Simulation summary

[rev-vdW-DF2//r2SCAN+rVV10] bare ruthenium(0001), reaction MoO2(acac)2 → C10H13MoO6* + H* (by C-H scission; MoO2(acac)2 = bis(acetylacetonato)dioxomolybdenum), 1.57 nm² supercell (remark: r2SCAN+rVV10 missed its lab check on barriers; a bond of the adsorbed molecule is much longer than in the gas; a structure isn't fully relaxed): barrier height measured from the adsorbed state = 0.13 eV
[HSE06-D3(BJ)//r2SCAN+rVV10] amorphous HfO2 with 6.7 OH/nm², reaction FC6H4NH2* → FC6H4NH2 at a full inhibitor layer of FC6H4NH2 (bound by FC6H4NH2 + OH* → C6H5NF* + H2O; 3.3 per nm²), 1.19 nm² supercell (remark: r2SCAN+rVV10 missed its lab check on layers' densities and losses; one patch of a glass that a learned potential made; the saddle may be that of another motion): barrier height = 0.41 eV
[r2SCAN+rVV10] (2×1)-reconstructed Si(100) with each dimer capped by one NH2 and one H (NH2 groups all on the same side of the row), reaction Si-H* + MoOCl4 → Si-(MoOCl4·H)*, 1.18 nm² supercell (remark: this method missed its lab check on barriers; an electron probably moves on adsorption): barrier height measured from the adsorbed state = 1.04 eV
[optB88-vdW//r2SCAN+rVV10] methylated amorphous SiO2 (a model of SiOCH), with 2.8 Si-CH3 and 1.4 OH per nm², carrying the product of O-H* + Mo(C6H6)2 → O-Mo(C6H6)(C6H6·H)*, reaction Mo(C6H6)(C6H6·H)* + H2 → Mo(C6H6·H)(H2)* + C6H6 (with the co-reactant's H-H bond parted), 1.45 nm² supercell (remark: not checked against measurements; a lower path may exist; one patch of a glass that a learned potential made; the slab may have a lower form): barrier height measured from the adsorbed state = 0.78 eV, transition-state energy referenced to the reactants at infinite separation = 0.69 eV
[optB88-vdW//r2SCAN+rVV10] bare TiN(100) surface, reaction [C7H8N]* + Ru(tmm)(CO)3 → [C7H8N]Ru(tmm)(CO)2* + CO (Ru(tmm)(CO)3 = tricarbonyl(trimethylenemethane)ruthenium) at a full inhibitor layer of p-toluidine (bound by toluidine → C7H8N* + ½ H2; 5.6 per nm²), less one molecule per cell,, 1.78 nm² supercell (remark: not checked against measurements; from a constrained structure, not a true saddle; its electronic state is in doubt): barrier height measured from the adsorbed state = 9.33 eV
[HSE06-D3(BJ)//r2SCAN+rVV10] amorphous MoO3 with 4.1 OH/nm² (model of the native oxide on Mo), reaction O-H* + Hf(MeCp)2Me2 → O-Hf(MeCp)Me2* + MeCpH (Hf(MeCp)2Me2 = dimethylbis(methylcyclopentadienyl)hafnium), 1.46 nm² supercell (remark: r2SCAN+rVV10 missed its lab check on barriers; from a constrained structure, not a true saddle; one patch of a glass that a learned potential made): barrier height measured from the adsorbed state = 1.29 eV, transition-state energy referenced to the reactants at infinite separation = 0.34 eV
[RPBE//r2SCAN+rVV10] bare molybdenum(110), reaction CoCp(CO)2 → C7H4CoO2* + H* (by C-H scission; CoCp(CO)2 = dicarbonyl(cyclopentadienyl)cobalt), 1.12 nm² supercell (remark: r2SCAN+rVV10 missed its lab check on barriers; a structure isn't fully relaxed; the adsorbed molecule has a nearly broken bond): barrier height measured from the adsorbed state = 0.61 eV
[HSE06-D3(BJ)//r2SCAN+rVV10] wurtzite CoO(0001) with 5.7 bridging OH per nm² (a model of cobalt's native oxide), carrying the product of Ru(dmbd)(CO)3 → Ru(dmbd)(CO)2* + CO, reaction Ru(dmbd)(CO)2* + H2 → Ru(dmbd)(CO)2(H2) (which leaves the surface), 1.40 nm² cell (remark: not checked against measurements): barrier height measured from the adsorbed state = 1.20 eV, transition-state energy referenced to the reactants at infinite separation = 1.07 eV
[optB88-vdW//r2SCAN+rVV10] β-Si3N4(0001) with 6.0 OH and 6.0 NH per nm², carrying the product of O-H* + Mo(PhEt)2 → O-Mo(PhEt)(PhEt·H)*, reaction Mo(PhEt)(PhEt·H)* + H2 → MoH(PhEt)(PhEt·H)* + H* (with that H on an atom that held the fragment), 1.50 nm² supercell (remark: not checked against measurements; a lower path may exist; the reference surface relaxed to a lower form; the slab has a lower form; the surface rearranged as it relaxed): barrier height measured from the adsorbed state = 0.89 eV, transition-state energy referenced to the reactants at infinite separation = 0.79 eV
[optB88-vdW//r2SCAN+rVV10] amorphous Al2O3 (7.2 OH/nm²) after O-H* + RuCp2 → O-Ru(C5H5)* + CpH, reaction Ru(C5H5)* + H2 → RuH* + CpH, 1.11 nm² supercell (remark: not checked against measurements; a bond of the adsorbed molecule is much longer than in the gas; a lower path may exist; one patch of a glass that a learned potential made; the slab has a lower form): barrier height measured from the adsorbed state = 1.22 eV
[r2SCAN+rVV10] distorted bare cubic TaN(100) surface, reaction Hacac → acac* + H* (by O-H scission, with the H going to the surface's N; Hacac = acetylacetone (enol)), 1.54 nm² supercell (remark: this method missed its lab check on barriers; a lower path may exist; a structure isn't fully relaxed; its electronic state is in doubt; the ideal slab's distortion is peculiar to this cell): barrier height measured from the adsorbed state = 1.45 eV, transition-state energy referenced to the reactants at infinite separation = -2.02 eV
[optB88-vdW//r2SCAN+rVV10] bare copper(111), reaction C5H7N2* + H2O → IMe + OH* at a full inhibitor layer of 1,3-dimethylimidazol-2-ylidene (bound by IMe → C5H7N2* + ½ H2; 3.4 per nm²), 1.48 nm² supercell (remark: r2SCAN+rVV10 missed its lab check on layers' densities and losses): barrier height measured from the adsorbed state = 0.91 eV, transition-state energy referenced to the reactants at infinite separation = 0.43 eV, energy change of reaction from isolated reactants to adsorbed products = -0.52 eV, net reaction energy with reactants and products at infinite separation = 0.54 eV, byproduct desorption energy, E_des = 1.05 eV
[r2SCAN+rVV10] Co(0001)-(1×1)-H with H in fcc sites, reaction Ru(EtCp)2 → C14H17Ru* + H* (by C-H scission; Ru(EtCp)2 = bis(ethylcyclopentadienyl)ruthenium), 0.84 nm² supercell (remark: this method missed its lab check on barriers; crowded by its periodic images): barrier height measured from the adsorbed state = 1.98 eV, transition-state energy referenced to the reactants at infinite separation = 1.01 eV
[optB88-vdW//r2SCAN+rVV10] amorphous TiO2 (4.1 OH/nm²) after O-H* + RuCp2 → O-Ru(C5H5)* + CpH, reaction Ru(C5H5)* + H2 → RuH(C5H5)* + H* (with that H on an atom that held the fragment), 1.46 nm² supercell (remark: not checked against measurements; a lower path may exist; includes a rearrangement of the surface; one patch of a glass that a learned potential made): barrier height measured from the adsorbed state = 1.07 eV
[optB88-vdW//r2SCAN+rVV10] hydroxylated monoclinic ZrO2(-111), with 4.5 bridging OH per nm², carrying the product of O-H* + MoCp2H2 → O-MoH2(C5H5)* + CpH, reaction MoH2(C5H5)* + H2 → MoH3* + CpH, 1.33 nm² cell (remark: not checked against measurements; the saddle covers only part of the step): barrier height measured from the adsorbed state = 0.63 eV, transition-state energy referenced to the reactants at infinite separation = 0.48 eV, largest step barrier relative to a minimum on the path = 0.64 eV
[rev-vdW-DF2//r2SCAN+rVV10] 2×1 reconstruction of the Si0.5Ge0.5 (100) surface terminated with one hydrogen per dimerized atom, reaction Si-H* + Hf(NEtMe)4 → Si-NEtMe* + HfH(NEtMe)3 (Hf(NEtMe)4 = tetrakis(ethylmethylamido)hafnium), 1.22 nm² supercell (remark: r2SCAN+rVV10 missed its lab check on barriers; a lower path may exist; crowded by its periodic images; one random arrangement of the alloy): barrier height measured from the adsorbed state = 0.88 eV, transition-state energy referenced to the reactants at infinite separation = 0.10 eV
[rev-vdW-DF2//r2SCAN+rVV10] bare Ge(100) in the p(2×2) buckled-dimer reconstruction, reaction PH2(tBu) → PH(tBu)* + H* (PH2(tBu) = (tert-butyl)phosphine), 1.28 nm² supercell (remark: r2SCAN+rVV10 missed its lab check on barriers; a lower path may exist): barrier height measured from the adsorbed state = 0.89 eV, transition-state energy referenced to the reactants at infinite separation = -0.37 eV
[rev-vdW-DF2//r2SCAN+rVV10] clean WC(0001) (W-terminated), reaction HfCp(NMe2)3 → Hf(C5H5)(NMe2)2* + NMe2* (HfCp(NMe2)3 = (cyclopentadienyl)tris(dimethylamido)hafnium), 0.88 nm² supercell (remark: r2SCAN+rVV10 missed its lab check on barriers; crowded by its periodic images): barrier height measured from the adsorbed state = 0.93 eV, transition-state energy referenced to the reactants at infinite separation = -2.23 eV
[optB88-vdW//r2SCAN+rVV10] amorphous WO3, OH coverage 4.1 nm⁻² (native WOx model), reaction Ru(chd)(CO)3 → Ru(chd)(CO)2* + CO (Ru(chd)(CO)3 = tricarbonyl(1,3-cyclohexadiene)ruthenium), 1.46 nm² supercell (remark: r2SCAN+rVV10 missed its lab check on barriers; a lower path may exist; one patch of a glass that a learned potential made): barrier height measured from the adsorbed state = 1.61 eV, transition-state energy referenced to the reactants at infinite separation = 0.71 eV